Simulation summary

V4AlSe8 (No. 216), Mo(V), 1 in 8 by r2SCAN (remark: doubtful: the cells may be in different spin or electronic states, so their differences needn't come from the stated change) -> unit-cell parameter a 10.29 Å, relative change in volume per atom 2.438 %
In7AsSb6 (No. 119), Cd(In) (site 2 of 4), 1 in 14 by r2SCAN -> unit-cell parameter a 4.574 Å, lattice parameter c 45.64 Å, average nearest-neighbor distance at the 4-coordinate dopant site 2.806 Å, relative change in volume per atom -0.380 %
Ir2Co (C2/m) by r2SCAN -> unit-cell parameter a 9.696 Å, cell parameter along the b axis 2.692 Å, lattice parameter c 6.293 Å, mass density 18.51 g/cm³, ⟨dNN⟩ 2.587 Å, interaxial angle β in the conventional cell 104.3 degrees
SrVO3 (No. 166) by r2SCAN (remark: doubtful: the cells may be in different spin or electronic states, so their differences needn't come from the stated change) -> unit-cell parameter a 5.413 Å, lattice parameter c 6.632 Å, mass density 5.522 g/cm³, ⟨dNN⟩ 2.073 Å
chalcopyrite ZnSiP2 (I-42d), Ru substituting for Si, 1 in 10 by r2SCAN -> unit-cell parameter a 5.372 Å, lattice parameter c 10.49 Å, average nearest-neighbor distance at the 4-coordinate dopant site 2.253 Å, relative change in volume per atom 0.062 %
Al5As3Sb2 (Cm) by r2SCAN -> unit-cell parameter a 13.76 Å, cell parameter along the b axis 4.156 Å, lattice parameter c 10.19 Å
Ba2MgAg2 (No. 127), Li(Mg), 1 in 6 by r2SCAN -> unit-cell parameter a 8.548 Å, lattice parameter c 4.633 Å, average nearest-neighbor distance at the 4-coordinate dopant site 3.480 Å, relative change in volume per atom 0.317 %
Co3PdNi2 (No. 123) by r2SCAN -> unit-cell parameter a 2.512 Å, lattice parameter c 10.94 Å, mass density 9.630 g/cm³, ⟨dNN⟩ 2.496 Å, minimum distance between any two atoms 2.492 Å
Tl2CdSnCl6 (No. 146), Cu(Sn), 1 in 4 by r2SCAN -> unit-cell parameter a 7.369 Å, lattice parameter c 18.17 Å, average nearest-neighbor distance at the 6-coordinate dopant site 2.917 Å, relative change in volume per atom -4.963 %
MoWO6 (No. 99), vanadium replacing W, 1 in 4 by r2SCAN -> unit-cell parameter a 5.265 Å, lattice parameter c 4.042 Å, average nearest-neighbor distance at the 5-coordinate dopant site 1.821 Å, relative change in volume per atom -0.443 %
Au2AgSn4 (No. 166), Ga(Sn) (4-fold site), 6.25% Ga by r2SCAN -> unit-cell parameter a 4.528 Å, lattice parameter c 28.05 Å, average nearest-neighbor distance at the 4-coordinate dopant site 2.685 Å, relative change in volume per atom -1.362 %
MgPtPdAu (No. 47), Pb(Mg), 1 in 8 by r2SCAN -> unit-cell parameter a 3.911 Å, cell parameter along the b axis 4.045 Å, lattice parameter c 4.052 Å, average nearest-neighbor distance at the 12-coordinate dopant site 2.886 Å, relative change in volume per atom 1.568 %